H-terminated Si(111) (one H per top-layer Si atom), S atom (bonded to 2 Si of the surface) of adsorbed atomic S, coverage 0.87 per nm²
functional: r2SCAN+rVV10
remark: at best metastable, as a reacted form is lower; a bond of the surface opens
shortest bond length S-Si (to the surface): 2.10 Å
longest bond length S-Si (to the surface): 2.19 Å
height above the adsorbate-free surface's top heavy atom: 1.2 Å